Computed values

monoclinic ordered TlI0.6Br0.4 in C2/m was studied in r2SCAN+SOC, where its energy separation of the spin-split valence bands equals 0.00 meV, its valence-band linear Rashba/Dresselhaus spin-splitting coefficient equals 0.00 eV Å, its spin-orbit-induced spin splitting in the conduction band equals 0.00 meV and its SOC-induced spin-splitting parameter α (conduction band) equals 0.00 eV Å. Within r²SCAN, La2AuC2 in C2/c (remark: elastically unstable) is found to have an elastic constant C11 of 99.2 GPa, an elastic constant C12 of 62.6 GPa, an elastic constant C13 of 56.1 GPa, an elastic constant C22 of 92.5 GPa, an elastic constant C23 of 35.6 GPa and an elastic constant C33 of 96.2 GPa. hexagonal GaPo in P-6m2 was studied in HSE06, where its computed band gap equals 0.13 eV. Within HSE06, orthorhombic CuInHfSe2S in Cmcm is found to have a computed smallest valence-to-conduction band separation at the same k-point of 1.16 eV, a computed SOC-corrected band gap of 1.15 eV and a computed direct gap Eg,dir with spin-orbit coupling included of 1.15 eV. orthorhombic Pt2VGe in Pmma was studied in r²SCAN, where its magnetic moment per atom equals 0.00 μB per atom. C7H5Cl5OTi in P-1 was studied in r2SCAN+SOC, where its energy separation of the spin-split valence bands equals 0.00 meV, its valence-band linear Rashba/Dresselhaus spin-splitting coefficient equals 0.00 eV Å, its spin-orbit-induced spin splitting in the conduction band equals 0.00 meV and its SOC-induced spin-splitting parameter α (conduction band) equals 0.00 eV Å. monoclinic Cr2V4O13 in P21/c was studied in r2SCAN+U, where its Cr 3d orbital occupancy per atom equals 4.0, its mean energy of the filled chromium 3d states measured from the valence band edge equals -2.34 eV, its V 3d orbital occupancy per atom equals 2.9, its mean energy of the filled vanadium 3d states measured from the valence band edge equals -4.12 eV, its O 2p orbital occupancy per atom equals 4.8 and its mean energy of the filled oxygen 2p states measured from the valence band edge equals -3.24 eV. Within r2SCAN+U, monoclinic CuNi2(PO4)2 in P21/c is found to have a bandgap pressure coefficient αP of 8.4 meV/GPa, a computed ∂Eg/∂(ln V) of -0.89 eV, a computed direct band gap deformation potential ∂Eg,dir/∂ln V of -1.00 eV, a slope of ln(magnetic moment) vs. ln(volume) of 0.02 and a bulk modulus of 105 GPa. The 237Np Mössbauer spectrum of Ba2LuNpO6 in Fm-3m was studied in r²SCAN, where its isomeric shift of Np referred to NpAl2 equals -40 mm/s. Within r²SCAN, SrAuSn in Pnma (remark: metallic, and in good metals electrons carry most of the heat) is found to have a K/G of 1.76, a longitudinal sound velocity of 3.41 km s⁻¹, a transverse sound velocity of 1.94 km s⁻¹, an average sound speed v_avg of 2.15 km s⁻¹, a characteristic Debye temperature Θ of 215 K and a minimum phonon thermal conductivity of 0.46 W/(m K). orthorhombic Ag2Zn7 in Cmcm was studied in r²SCAN, where its Ag 4d orbital occupancy per atom equals 9.9, its centre of gravity of the occupied Ag 4d states with respect to the Fermi energy equals -5.56 eV, its Zn 3d orbital occupancy per atom equals 10 and its centre of gravity of the occupied Zn 3d states with respect to the Fermi energy equals -7.92 eV. Within r²SCAN, hexagonal Sr2Zn2SnSi in P-6m2 is found to have a real permittivity ε′ at 633 nm of 8.0 and an imaginary part of the dielectric function at 633 nm of 19. La3BiO4Cl4 in Amm2 was studied in r2SCAN+SOC, where its energy separation of the spin-split valence bands equals 7 meV, its valence-band linear Rashba/Dresselhaus spin-splitting coefficient equals 0.11 eV Å, its spin-orbit-induced spin splitting in the conduction band equals 450 meV and its SOC-induced spin-splitting parameter α (conduction band) equals 1.2 eV Å. rhombohedral Li4Sn3O8 in R-3m was studied in r2SCAN shifted to the HSE06 gap, where its direct absorption edge (α = 1 μm⁻¹) equals 4.90 eV, its computed absorption onset relative to the band gap equals 0.47 eV, its direct absorption edge (α = 10 μm⁻¹) equals 5.48 eV, its α at 589 nm (direct transitions only) equals 0.00 per μm and its theoretical maximum power conversion efficiency of a 0.5 μm thick solar cell from direct absorption equals 0.0 %. tetragonal HoB2C2 in P4/mbm was studied in r²SCAN, where its ħω_p (intraband, unscreened) equals 5.32 eV, its ħω of the lowest plasmon equals 1.70 eV, its optical transparency window width ΔE above the plasmon equals 0.00 eV, its solar absorptance of an opaque sample equals 47 %, its daylight transmission at 10 nm thickness equals 65 % and its spectral width of the indefinite-permittivity range equals 0.14 eV. cubic HfTiMnRu in F-43m was studied in r²SCAN, where its plasma energy equals 4.86 eV, its rms electron group velocity at EF equals 4.50 ×10⁵ m/s, its ρ0λ product equals 10.6 ×10⁻¹⁶ Ω m² and its transport spin polarization equals -25 %.